tetragonal GaBi (gallium bismuthide) in P4/nmm; BLYP; electronic density of states near the Fermi level (within about 0.2 eV): 0.338 states/eV per atom; mean Fermi speed: 6.213 10⁵ m/s
trigonal V3Co2NiSi3 in P3m1, neutral Si vacancy (Vac_Si) (next to 1 Co and 3 Ni), 36-atom cell, chemical potentials of the pure elements; r2SCAN+rVV10 (remark: doubtful: it includes the strain energy of another functional's geometry); defect formation energy: 4.64 eV
δ-Ni2Al3 in P-3m1, (0001) surface, 14.8 Å film; GGA-PBE; mean NN distance: 2.440 angstrom; film thickness t from the outermost nuclear positions: 13.18 angstrom; min. internuclear distance: 2.432 angstrom
monoclinic GaAl3B2As6 in Cm, substitutional Sn on the Al site (Sn_Al) (site 1 of 3), 1 of 9 replaced; GGA-PBE; a-axis length: 12.84 angstrom; unit cell dimension b: 3.851 angstrom; lattice constant c: 11.01 angstrom; average nearest-neighbor distance at the 4-coordinate dopant site: 2.584 angstrom; relative change in mean atomic volume: 1.487 %
TaNbMo2Se8, two-dimensional structure; GFN1-xTB (tight binding); electronic density of states near the Fermi level (within about 0.4 eV): 0.568 states/eV per atom
zinc-blende zirconium carbide, neutral O interstitial defect (O_i), C-rich case, periodic cell with 32 atoms; SCAN (remark: doubtful: it includes the strain energy of another functional's geometry); defect formation energy: -2.13 eV
trigonal Sn3CGe2(11-20) surface in P3m1, 8.1 Å slab; GGA-PBE; electron affinity (EA): 4.20 eV
monoclinic ordered Sn0.125Si0.875C in Pm, neutral C self-interstitial (C_i), 32-atom cell, chemical potentials of the pure elements; GGA-PBE; defect formation energy: 5.06 eV